Q: What does r2SCAN give for interstitial Cd in TaC (Fm-3m) (remark: not checked against measurements; it pushes an atom of C off its site)?
A: The solution energy of Cd relative to bulk Cd is 12.15 eV.

Q: What does PBEsol on r2SCAN geometries give for tin incorporated on the carbon sublattice (Sn_C) in ZrC (#225) (rich limits from the elemental reference phases or the onset of spontaneous vacancy formation, neglecting secondary compound phases) (remark: not checked against measurements)?
A: The Sn impurity formation energy in the Zr-rich limit, referenced to bulk Sn is 4.50 eV and the Sn impurity formation energy in the C-rich limit, referenced to bulk Sn is 5.47 eV.

Q: What does optB86b-vdW on r2SCAN geometries give for osmium incorporated on the oxygen sublattice (Os_O) in IrO₂ (#136) (rich limits from the elemental reference phases or the onset of spontaneous vacancy formation, neglecting secondary compound phases) (remark: not checked against measurements)?
A: The Os impurity formation energy in the Ir-rich limit, referenced to bulk Os is 5.85 eV and the Os impurity formation energy in the O-rich limit, referenced to bulk Os is 7.27 eV.

Task: estimate the r2SCAN+rVV10 on rescaled r2SCAN geometries result for oxygen trapped by the tantalum vacancy in TaB₂ (#191) (O uptake from H₂O with H₂ evolution, at a site bordered by 2 B, counting the cost of creating the vacancy by moving one Ta to its elemental phase) (remark: not checked against measurements; the real crystal is probably full of vacancies, unlike this ideal one).
Answer: solution energy E_sol excluding zero-point energy 3.16 eV and solution energy with zero-point vibrational energy (ZPVE) evaluated at the r2SCAN level 2.97 eV

Task: estimate the RPBE on r2SCAN geometries result for Fe on Sc's site in ScAl (Pm-3m) (rich limits set by the pure elements or spontaneous vacancies, ignoring other compounds) (remark: not checked against measurements; may not be converged with the cell's size).
Answer: Fe impurity formation energy in the Sc-rich limit, referenced to bulk Fe 1.19 eV and Fe impurity formation energy in the Al-rich limit, referenced to bulk Fe 0.32 eV

Q: What does optB86b-vdW on r2SCAN geometries give for tin incorporated on the carbon sublattice (Sn_C) in W₂C (#162) (lowest-energy inequivalent site, rich limits bounded by the elemental phases or spontaneous vacancy formation, competing compounds not considered) (remark: not checked against measurements)?
A: The Sn impurity formation energy in the W-rich limit, referenced to bulk Sn is 7.12 eV and the Sn impurity formation energy in the C-rich limit, referenced to bulk Sn is 7.28 eV.

Task: estimate the r2SCAN+rVV10 on r2SCAN geometries result for an extra Ag atom in silicon-rich hydrogenated amorphous silicon nitride (SiN:H) with 13% H (charge +2, Fermi level at mid-gap, mean over cells' lowest sites) (remark: not checked against measurements; the glass is a bond-switching model; charge or spin leaves the guest in some cells).
Answer: solution energy relative to bulk Ag 3.43 eV and E_sol (ref. free Ag atom) 0.26 eV

Task: estimate the optB86b-vdW on r2SCAN geometries result for indium incorporated on the boron sublattice (In_B) in ZrB₂ (#191) (remark: not checked against measurements; may not be converged with the cell's size).
Answer: solution energy of In relative to bulk In and bulk B 6.64 eV

Q: What does HSE06 on r2SCAN geometries give for borosilicate glass with four B for every 15 Si, containing one interstitial La atom (in the 0 charge state, mean over the most stable site of each cell) (remark: not checked against measurements; the glass is a bond-switching model)?
A: The E_sol (ref. free La atom) is -3.36 eV.

Task: estimate the optB86b-vdW on r2SCAN geometries result for La on Al's site in RuAl (Pm-3m) (remark: not checked against measurements).
Answer: solution energy of La relative to bulk La and bulk Al 2.68 eV

Task: estimate the PBEsol on r2SCAN geometries result for substitutional yttrium (Y_Al) in Al (#225) (remark: not checked against measurements).
Answer: solution energy of Y relative to bulk Y -0.45 eV

Task: estimate the optB86b-vdW on r2SCAN geometries result for hafnium incorporated on the titanium sublattice (Hf_Ti) in Ti₂N (#136) (remark: not checked against measurements).
Answer: solution energy of Hf relative to bulk Hf and bulk Ti 0.47 eV

Q: What does RPBE on rescaled r2SCAN geometries give for nitrogen trapped by the aluminum vacancy in V₂AlC (#194) (N with 2 Al and 2 V neighbors, incl. Al vacancy formation, μ_N from NH₃ with H₂ as product, μ_Al from pure Al) (remark: not checked against measurements)?
A: The solution energy E_sol excluding zero-point energy is 3.04 eV and the solution energy with zero-point vibrational energy (ZPVE) evaluated at the r2SCAN level is 2.62 eV.

Task: estimate the optB86b-vdW on r2SCAN geometries result for zirconium incorporated on the silicon sublattice (Zr_Si) in Ni₂Si (#62) (remark: not checked against measurements).
Answer: solution energy of Zr relative to bulk Zr and bulk Si 1.06 eV

Task: estimate the r2SCAN result for Zn on Al's site in IrAl (Pm-3m) (remark: not checked against measurements; the ideal crystal is unstable in this method).
Answer: solution energy of Zn relative to bulk Zn and bulk Al 0.88 eV

Q: What does PBEsol on r2SCAN geometries give for silver incorporated on the aluminum sublattice (Ag_Al) in Ru₂Al₃ (#139) (lowest-energy inequivalent site) (remark: not checked against measurements)?
A: The solution energy of Ag relative to bulk Ag and bulk Al is 2.44 eV.